First-principles data

| Crystal | Symmetry | Functional | Cohesive energy [eV per atom] |
|---|---|---|---|
| PS2 | C2/m | AFQMC | 3.127 |
| monoclinic sodium hydroselenide | No. 9 | AFQMC | 2.728 |
| SrCa2NP | P4/mmm | AFQMC | 3.759 |
| monoclinic H₂CdO₂ | - | AFQMC | 3.433 |
| TeSO6 | R-3 | AFQMC | 3.298 |
| trigonal SbSeCl | No. 156 | AFQMC | 2.816 |
| rhombohedral potassium azide | No. 166 | AFQMC | 3.896 |
| trigonal BaInGeH | No. 156 | AFQMC | 3.229 |
| rhombohedral KClF₂ | No. 166 | AFQMC | 2.710 |
| tetragonal In₄P₂AsSb | No. 82 | AFQMC | 3.178 |
| Ga2CO | I-42d | AFQMC | 4.784 |
| rhombohedral KHBr₂ | No. 166 | AFQMC | 2.575 |